Computed values

We ran r2SCAN with a full core hole on an O atom (neighbours Zn at 2.00 Å (which has 3 O), In at 2.09 Å (5 O), Zn at 2.17 Å (5 O), Zn at 2.19 Å (4 O); 2.9 Å from the defect) at an O vacancy (charge 0; the missing O was bonded to 2 In and 2 Zn; nearest metals In at 1.6 Å, Zn at 1.8 Å, Zn at 2.1 Å, In at 2.3 Å and Ga at 3.7 Å) in amorphous In-Ga-Zn-O (In:Ga:Zn = 5:1:6) (broadening = 1 eV, energy calibrated to expt. ZnO peak) (remark: not checked against measurements; a learned potential made the glass) and found that its O K-edge absorption cross section at the 1st of 5 peaks is 0.75 Mb, its O K-edge absorption cross section at the 2nd of 5 peaks is 0.92 Mb, its absolute height of the 3rd of 5 oxygen K-edge absorption peaks is 0.63 Mb, its O K-edge NEXAFS peak height (absolute cross section, 4th of 5 peaks) is 0.36 Mb and its O K-edge NEXAFS peak height (absolute cross section, 5th of 5 peaks) is 0.43 Mb.